Computed values

Calculations on an O atom (bonded to 3 In; 3.10 Å from the defect) at an O vacancy with one H 2.1 Å away (charge -1; as H on metal; the missing O was bonded to 3 In; the metals nearest to the vacant site are In at 1.6 Å, In at 1.8 Å, In at 2.1 Å, In at 3.6 Å and In at 3.8 Å) in amorphous In2O3 (a-In2O3) with r2SCAN (remark: such values missed their lab check; a learned potential made the glass; it may ionize in a larger cell; metals trap two of the electrons, and in HSE06 such forms are almost never as stable as charge +1) yield a quadrupole coupling C_Q of ¹⁷O of 5.02 MHz and a field-gradient asymmetry η of 0.17.